1. α-cristobalite SiO2(101) with 4.9 single silanols per nm², Si atom (in C6H14NSi; bonded to N and 2 C, and to O of the surface) of the adsorbed product of the step O-H* + SiMe3(NC4H8) → O-SiMe2(NC4H8)* + CH4, coverage 0.61 per nm²: HSE06 ΔSCF on r2SCAN+rVV10 geometries (remark: its lab check passed, but had no case like this; the product may have lower forms) core-level Si 2p3/2 binding energy (from the vacuum level of the adsorbate-free surface, calibrated to one measured line) 107.02 eV, core-level Si 2p3/2 binding-energy shift (relative to the substrate's own line) -1.67 eV
2. epitaxial Fe strained to the in-plane lattice of Ru(0001): RPBE (remark: the same calculation in r2SCAN+rVV10 missed its lab check on wetting) energy per atom to add monolayer 1 from the unstrained bulk metal (negative if it wets) 0.13 eV, change in surface energy from the first monolayer, against the bulk metal 0.31 J/m², binding energy per atom of the first monolayer against free atoms (positive if bound) 4.14 eV, energy per atom to bury the first monolayer under the substrate's top layer 0.12 eV
3. H at an O vacancy site in amorphous In Zn oxide with In and Zn in the atomic ratio 1:3, charge: +1, H–Zn bonds: 1.68 Å and 1.72 Å, nearest O to H: 2.74 Å: r²SCAN (remark: a learned potential made the glass; this method's wavenumbers just missed their lab check) highest harmonic wavenumber of H 1423 cm-1, Bader charge of H -0.45 e
4. the reaction PF2* → PF* + F* on Co(0001): optB88-vdW//rev-vdW-DF2 (remark: the same calculation in rev-vdW-DF2 missed its lab check) activation barrier from the adsorbed reactant 0.73 eV
5. H-terminated Si(111) (one H per top Si atom) with 5.2 H per nm² additionally adsorbed, simulation cell with a 1.15 nm² cross-section parallel to the surface: r2SCAN+rVV10 (remark: a rebuilt layer, which a real surface needn't reach; from a provisional projection) mean H-Si ICOHP (added H bonded to 1 Si) -6.16 eV, mean H-Si bond order ICOBI (added H bonded to 1 Si) 0.94
6. hydroxyl-covered anatase TiO2(001) with a terminal OH density of 4.7 × 10¹⁴ cm⁻², surface O atom (bonded to H and Ti, and to Hf of the adsorbate; donating an H bond to O; 0.1 Å below the adsorbate-free surface's top heavy atom) beside the adsorbed product of the step O-H* + HfCl4 → O-HfCl3* + HCl, surface coverage 0.78 nm⁻²: r2SCAN ΔSCF on r2SCAN+rVV10 geometries (remark: its lab check passed, but had no case like this; the real surface's full reconstruction is left out; the product may have lower forms) core-level O 1s binding energy (from the vacuum level of the adsorbate-free surface, calibrated to one measured line) 537.07 eV, core-level O 1s binding-energy shift (relative to the substrate's own line) 1.42 eV, initial-state part of the O 1s shift (relative to the substrate's own line) 0.29 eV, final-state (screening) part of the O 1s shift (relative to the substrate's own line) 1.13 eV
7. hydroxylated (-111) surface of monoclinic ZrO2 with 4.5 bridging OH groups per nm², Cl atom (in C3H7Cl2Si; bonded to Si, and to Zr of the surface; Cl-Si 2.25 Å, Cl-surface Zr 2.73 Å) of reacted Si(nPr)Cl3 (split into C3H7Cl2Si (on O and Zr) and Cl (on Zr)), surface coverage 0.75 nm⁻²: r2SCAN+rVV10 (remark: other products may be lower) height above the adsorbate-free surface's top heavy atom 1.1 Å
8. the reaction CH2CHC* → CHCHC* + H* on Mo(110): harmonic transition-state theory on rev-vdW-DF2 (remark: this method missed its lab check on barriers) log10 of the forward rate constant in s⁻¹ (200 °C) 9.8, log10 of the forward rate constant in s⁻¹ (300 °C) 10.4, log10 of the forward rate constant in s⁻¹ (400 °C) 10.9, log10 of the backward rate constant in s⁻¹ (300 °C, per site at unit coverages) 5.0
9. Cl on O's site in a stack of monoclinic HfO2(010) between TiN(001) electrodes, 10.3 Å from the electrode's outer plane at interface 1, in the monoclinic HfO2, at a site bonded to 3 Hf, 9.4×10¹³ per cm²: LAK (remark: one site in one model) charge state at the electrode's Fermi level 1 e, number of Bader electrons that the electrode gains from the defect 0.45, Bader charge of the Cl atom -0.71 e
10. cubic boron arsenide in F-43m, As-site N, charge state q = 0: HSE on-site force constant of N (in any direction) 17.9 eV/Å²
11. loss of neutral HfCl3 on electron ionization of gaseous HfCl3(NiPr2) to leave a rearranged NiPr2⁺ cation and 2 free electrons: r2SCAN-D4//ωB97X-D3(BJ) (remark: not checked against measurements) thermochemical threshold energy at 0 K 9.36 eV
12. charge-compensated Y-doped tetragonal Hf0.5Zr0.5O2 (P42/nmc) with Y on 6.25% of cation sites and vacancies on 1.56% of O sites, in-plane lattice fixed to the polar phase's (001) plane at +3% biaxial strain, most stable orientation of this phase, one Hf15Zr15Y2O63 special quasirandom structure: r2SCAN+rVV10 (remark: the tetragonal cell is distorted, and is tetragonal only on average) effective coordination number of Y 7.3, mean bond length of Y 2.341 Å, effective coordination number of Hf 6.1, mean bond length of Hf 2.119 Å, effective coordination number of Zr 5.9, mean bond length of Zr 2.123 Å